Simulation summary

Si_Hf at the 180° domain wall on (010) in polar orthorhombic Hf0.5Zr0.5O2 (space group Pca2_1), with the tetragonal pattern reversed and the polar layers in register, which is locally Pbca, cations ordered in planes that alternate along c, charge 0, defect at (0, 0, 0) of the non-polar parent's cell, one defect per 53 Å² of wall, wall moving with oxygen crossing the cation plane / LDA on r2SCAN+rVV10 geometries (remark: not checked against measurements) / barrier for the wall to step through the defect (easier direction) 0.386 eV / barrier for the wall to step through the defect (harder direction) 0.744 eV / highest overall climb for the wall to pass the defect (easier direction) 1.103 eV / highest overall climb for the wall to pass the defect (harder direction) 1.114 eV / barrier for the same area of wall without the defect 0.766 eV
electron-impact fragmentation of CF2Br2 gas into the cation CFBr2⁺ and the atomic anion F⁻ / ωB97M-V//ωB97X-D3(BJ) (remark: not checked against measurements) / thermochemical threshold energy at 0 K 9.49 eV
the aqueous equilibrium [Co(H2O)6]³⁺ + C5H7O2⁻ ⇌ [Co(C5H7O2)(H2O)4]²⁺ + 2 H2O, ligand, in any protonation state: acetylacetonate / r2SCAN-D4/SMD//B3LYP-D4 with no outer waters (remark: the same calculation in ωB97M-V/SMD missed its lab check; the method's mean absolute error on like measurements is 8.8 log units; a ligand is largely a radical, so the oxidation state is only formal) / log10 of the binding constant at 25 °C 27.3
polar orthorhombic (Pca21) Hf0.5Zr0.5O2 with La on 6.25% of the cation sites and compensating vacancies on 1.56% of the O sites, clamped to the polar phase's (001) plane at +2% biaxial strain, in its own lowest orientation, one quasi-random Hf15Zr15La2O63 cell / r2SCAN+rVV10 / effective coordination number of La 6.5 / mean bond length of La 2.404 Å / effective coordination number of Hf 6.6 / mean bond length of Hf 2.139 Å / effective coordination number of Zr 6.4 / mean bond length of Zr 2.146 Å